Simulation summary

Ba2AsH (space group P4/nmm) was studied in PET-OMat-S (machine-learned potential), where its elastic stiffness constant C11 equals 28.57 GPa, its elastic stiffness constant C12 equals 50.69 GPa, its elastic stiffness constant C13 equals 12.59 GPa, its elastic stiffness constant C33 equals 81.27 GPa and its elastic stiffness constant C44 equals 11.28 GPa. Within PET-OMAD-S (machine-learned potential), rhombohedral Ga₇P₂N₄Sb (space group #160) is found to have an elastic stiffness constant C11 of 154.0 GPa, an elastic stiffness constant C12 of 69.01 GPa, an elastic stiffness constant C13 of 40.98 GPa, an elastic stiffness constant C33 of 138.2 GPa and an elastic stiffness constant C44 of -13.37 GPa. tetragonal ScAuPb₅ (space group #123) was studied in PET-OMAD-S (machine-learned potential), where its elastic stiffness constant C11 equals 50.30 GPa, its elastic stiffness constant C12 equals 55.59 GPa, its elastic stiffness constant C13 equals 48.77 GPa, its elastic stiffness constant C33 equals 63.24 GPa and its elastic stiffness constant C44 equals 2.74 GPa. Within DFT (r2SCAN), Sc3O4Br (space group P4/mmm) (on the lattice of Lu3O4Br) is found to have an elastic stiffness constant C11 of 176.8 GPa, an elastic stiffness constant C12 of 60.70 GPa, an elastic stiffness constant C13 of -2.45 GPa, an elastic stiffness constant C33 of 71.07 GPa and an elastic stiffness constant C44 of -17.58 GPa. Within MACE-MPA-0 (machine-learned potential), tetragonal Au₄Zn₄Ge (space group #139) (at the lattice parameters of Au₄Ag₄Ge) is found to have an elastic stiffness constant C11 of 25.76 GPa, an elastic stiffness constant C12 of 90.48 GPa, an elastic stiffness constant C13 of 56.18 GPa, an elastic stiffness constant C33 of 74.34 GPa and an elastic stiffness constant C44 of -5.48 GPa. Within PET-OMat-S (machine-learned potential), tetragonal CaPdAgSn₂ (space group #119) is found to have an elastic stiffness constant C11 of 71.29 GPa, an elastic stiffness constant C12 of 42.16 GPa, an elastic stiffness constant C13 of 56.60 GPa, an elastic stiffness constant C33 of 96.82 GPa and an elastic stiffness constant C44 of -13.49 GPa. Within hybrid DFT (HSE06), cubic lead polonide (space group #216) (remark: doubtful: the cell is unstable against strain in DFT) is found to have an elastic stiffness constant C11 of 26.88 GPa, an elastic stiffness constant C12 of 23.70 GPa and an elastic stiffness constant C44 of -6.31 GPa. Within PET-OMat-S (machine-learned potential), Ca3Ag2Sn (space group P4/mmm) (on the lattice of Ca3Ag2Ga) is found to have an elastic stiffness constant C11 of 48.78 GPa, an elastic stiffness constant C12 of 48.77 GPa, an elastic stiffness constant C13 of 33.71 GPa, an elastic stiffness constant C33 of 67.64 GPa and an elastic stiffness constant C44 of 28.34 GPa. Within PET-OMat-S (machine-learned potential), rhombohedral Pb₃Hg₂Te₅ (space group #166) is found to have an elastic stiffness constant C11 of 45.53 GPa, an elastic stiffness constant C12 of 37.89 GPa, an elastic stiffness constant C13 of 31.63 GPa, an elastic stiffness constant C33 of 53.66 GPa and an elastic stiffness constant C44 of -1.12 GPa. tetragonal Li₆LaSc (space group #123) was studied in PET-OMAD-S (machine-learned potential) (remark: doubtful: it relaxed to a cell whose proportions differ from the given one's by over 8%), where its elastic stiffness constant C11 equals 32.64 GPa, its elastic stiffness constant C12 equals 8.11 GPa, its elastic stiffness constant C13 equals 15.86 GPa, its elastic stiffness constant C33 equals 23.48 GPa and its elastic stiffness constant C44 equals 6.98 GPa. Within DFT-PBEsol, tetragonal WAl₈ (space group #139) (remark: doubtful: the cell is unstable against strain in DFT) is found to have an elastic stiffness constant C11 of 94.98 GPa, an elastic stiffness constant C12 of 139.1 GPa, an elastic stiffness constant C13 of 78.80 GPa, an elastic stiffness constant C33 of 164.5 GPa and an elastic stiffness constant C44 of 18.44 GPa. Within SOGGA, Sr2Lu2O5 (space group P4/mmm) (remark: doubtful: the cell is unstable against strain in DFT) is found to have an elastic stiffness constant C11 of 149.7 GPa, an elastic stiffness constant C12 of 163.4 GPa, an elastic stiffness constant C13 of 64.54 GPa, an elastic stiffness constant C33 of 133.3 GPa and an elastic stiffness constant C44 of 32.47 GPa. tetragonal NiCo₃ (space group #123) was studied in MACE-MPA-0 (machine-learned potential), where its elastic stiffness constant C11 equals 163.6 GPa, its elastic stiffness constant C12 equals 251.1 GPa, its elastic stiffness constant C13 equals 188.2 GPa, its elastic stiffness constant C33 equals 251.7 GPa and its elastic stiffness constant C44 equals 147.8 GPa. Within DFT (LDA), trigonal RbAgSiBr₆ (space group #149) is found to have an elastic stiffness constant C11 of 34.29 GPa, an elastic stiffness constant C12 of 27.83 GPa, an elastic stiffness constant C13 of 17.71 GPa, an elastic stiffness constant C33 of 16.53 GPa and an elastic stiffness constant C44 of 10.96 GPa. Within MACE-MPA-0 (machine-learned potential), tetragonal CoAg₂AuIn₂ (space group #115) is found to have an elastic stiffness constant C11 of 88.86 GPa, an elastic stiffness constant C12 of 66.48 GPa, an elastic stiffness constant C13 of 58.93 GPa, an elastic stiffness constant C33 of 146.8 GPa and an elastic stiffness constant C44 of -18.47 GPa. Within vdW-DF-cx, rhombohedral CsCl₃ (space group #166) (remark: doubtful: it relaxed to a cell whose proportions differ from the given one's by over 8%) is found to have an elastic stiffness constant C11 of 14.28 GPa, an elastic stiffness constant C12 of 9.66 GPa, an elastic stiffness constant C13 of 7.30 GPa, an elastic stiffness constant C33 of 6.37 GPa and an elastic stiffness constant C44 of -2.21 GPa.